Heusler Ni2HfAl (space group Fm-3m) was studied in r²SCAN, where its bulk modulus equals 174 GPa.

Within r²SCAN, PbSbF₇ (space group #14) is found to have a bulk modulus of 22 GPa.

Bi₄Sb₂Te₃ (space group #164) was studied in r2SCAN+D4, where its bulk modulus equals 33 GPa.

Bi2Se (space group P-3m1) was studied in r2SCAN+D4, where its bulk modulus equals 34 GPa.

TcMo₁₁Ge₁₂Si₁₂ (space group #38) was studied in r²SCAN, where its bulk modulus equals 197 GPa.

Within r2SCAN+U, Ta₄Ti₆Hg₄O₂₅ (space group #3) is found to have a bulk modulus of 105 GPa.

BiPb₃₁Te₃₂ (space group #221) was studied in r2SCAN+rVV10, where its bulk modulus equals 45 GPa.

Within r²SCAN, Er3Zn4Si4 (space group C2/m) is found to have a bulk modulus of 85 GPa.

Pd₃RhSi₂ (space group #189) was studied in r²SCAN, where its bulk modulus equals 199 GPa.

Within r²SCAN, VTaN (space group #129) is found to have a bulk modulus of 298 GPa.

LiHoTe2 (space group R-3m) was studied in r²SCAN, where its bulk modulus equals 35 GPa.

Within r²SCAN, Au₂Mo₃Si₄ (space group #139) is found to have a bulk modulus of 201 GPa.

Within r²SCAN, Mo₂W₄AcN₉ (space group #63) is found to have a bulk modulus of 226 GPa.

Within r2SCAN+rVV10, LiCsO (space group #14) is found to have a bulk modulus of 21 GPa.

AlFeSi (space group #107) was studied in r²SCAN, where its bulk modulus equals 164 GPa.

Within r²SCAN, Li3Y3Te2O12 (space group Ia-3d) is found to have a bulk modulus of 133 GPa.

RhSn10Ge4SbO32 (space group Fmmm) was studied in r²SCAN, where its bulk modulus equals 215 GPa.

AcPd4Au (space group Cmmm) was studied in r²SCAN, where its bulk modulus equals 131 GPa.

Within r²SCAN, Hg3WO5 (space group P3m1) is found to have a bulk modulus of 49 GPa.

Within r2SCAN+rVV10, W₂TaNaN₄ (space group #166) is found to have a bulk modulus of 255 GPa.

Co₅Ta (space group #59) was studied in r²SCAN, where its bulk modulus equals 207 GPa.

TiSr₃N₃H (space group #63) was studied in r2SCAN+rVV10, where its bulk modulus equals 55 GPa.

Within r2SCAN+rVV10, Ba2PdSi3 (space group Pmm2) is found to have a bulk modulus of 64 GPa.

Within r2SCAN+rVV10, SnCd₄Mg₁₀Te₁₆ (space group #28) is found to have a bulk modulus of 35 GPa.